Simulation summary

Task: estimate the r2SCAN ΔSCF on r2SCAN+rVV10 geometries result for a Si atom (in Cl5Si2; bonded to 3 Cl and Si) of the adsorbed product of the step O-H* + Si2Cl6 → O-Si(SiCl3)Cl2* + HCl (SiCl3 = trichlorosilyl) on GaN(0001) with 0.75 ML OH and 0.25 ML H₂O together capping every top Ga atom (coverage 0.95 per nm²) (remark: its lab check passed, but had no case like this; the slab has an unscreened polarization field; the surface is metastable, as it has a lower form; the slab's own field lowers the top's lines by roughly 0.2 eV against the substrate's; the product may have lower forms).
Answer: core-level Si 2p3/2 binding energy (from the vacuum level of the adsorbate-free surface, calibrated to one measured line) 107.49 eV

Task: estimate the DFT-PBEsol result for a supported Pd_3 cluster on bare RuAl(110) (lowest flat-lying form).
Answer: shortest Pd-Pd distance within the cluster 2.66 Å, shortest distance to a surface Al atom 2.40 Å, net Bader charge on the cluster -1.86 e, net Hirshfeld spin moment on the cluster 0.0 μB and adhesion energy against the free cluster frozen in this shape (positive if bound) 10.65 eV

Q: What does PBE0-D3(BJ)/SMD//B3LYP-D4 give for the aqueous cleavage of the Al-O bond of AlCl2(H2O)-OAl(OH)2(H2O) (a cluster model of Al2O3) by HF2⁻ (3 further explicit waters, etchant at 1 mol/L, a path on which the metal first binds the new group) (remark: this method missed its lab check; the metal has fewer neighbors than in many solids, so may react far more easily than its film; the metal may hold too few waters; ωB97M-V's barriers on metals are below measured ones; forms with a further bridge, which can be much lower, were left out)?
A: The Gibbs energy barrier at 25 °C (largest rise from the reactants or any minimum reached first) is 26.8 kJ/mol and the log10 of the Eyring rate per bond in s⁻¹ (25 °C, 1 mol/L of etchant) is 8.1.

Q: What does DFT-r2SCAN give for a Ga atom (bonded to 4 O; 3.65 Å from the defect) at an O vacancy with one H 3.1 Å away (charge -1; as H on metal; the missing O was bonded to 2 Ga and 1 Zn; the metals nearest to the vacant site are In at 1.8 Å, Zn at 2.1 Å, Ga at 2.7 Å, In at 3.0 Å and Ga at 3.1 Å) in a-InGaZnO (In:Ga:Zn = 1:1:2) (remark: such values missed their lab check; a learned potential made the glass; it may ionize in a larger cell; metals trap two of the electrons, and in HSE06 such forms are almost never as stable as charge +1)?
A: The quadrupole coupling C_Q of ⁷¹Ga is -32.3 MHz and the field-gradient asymmetry η is 0.63.

Q: What does HSE06 ΔSCF on r2SCAN+rVV10 geometries give for a C atom (bonded to 2 H, C and Si) of intact adsorbed Si(nPr)Cl3 on hydroxylated anatase TiO₂(001) surface (4.7 terminal OH/nm²) (coverage 0.78 per nm²) (remark: its lab check passed, but had no case like this; the real surface's full reconstruction is left out)?
A: The core-level C 1s binding energy (from the vacuum level of the adsorbate-free surface, calibrated to one measured line) is 289.59 eV.

Q: What does transition-state theory on r2SCAN+rVV10 give for one H2 molecule in amorphous SnO2 (at one cell's bottleneck, in a ring of 4 Sn and 4 O atoms, centred 1.6 Å from the nearest atom of the undisturbed glass, closest contact H to O 1.79 Å) (remark: not checked against measurements; a learned potential made the glass; for the intact gas, which may also react with the glass; uncertain by an order of magnitude or more; a real film may be far more permeable)?
A: The log10 of the permeability in mol/(m s Pa) (that cell's, dilute gas, 25 °C) is -66.7, the log10 of the permeability in mol/(m s Pa) (that cell's, dilute gas, 200 °C) is -47.0 and the log10 of the permeability in mol/(m s Pa) (that cell's, dilute gas, 400 °C) is -37.0.

Task: estimate the HISS result for the point defect Ni_Zr in baddeleyite (ZrO₂) (net spin 2 μB at charge 0 and 1 μB at charge -1) (remark: the same atoms are lower as another defect).
Answer: mass-weighted displacement ΔQ between the charge states (0/-1) 2.80 amu^½ Å and largest displacement of an atom between the charge states (0/-1) 0.19 Å

Q: What does HSE06 on r2SCAN geometries give for a Ga atom (bonded to 4 O at 1.82 to 1.87 Å) (the 3rd highest in coupling of 3 such) in amorphous In-Ga oxide (In:Ga = 1:5) (defect-free, quenched sample 4) (remark: such values missed their lab check; a learned potential made the glass; the sign means little, as η is near 1)?
A: The quadrupole coupling C_Q of ⁷¹Ga is -12.8 MHz.